DFT results

Bi3Sb3Se5S4, 2D sheet
functional: DFT-PBE
effective mass of electrons: 0.14 m0

Sr2GaVO6 (strontium gallium vanadium oxide) in Fm-3m
functional: PBEsol+U
effective mass of electrons: 1.58 m0

perovskite magnesium metagermanate
functional: DFT (LDA)
effective mass of electrons: 0.39 m0

Ag8S3O in F-43m
functional: DFT (LDA)
effective mass of electrons: 0.39 m0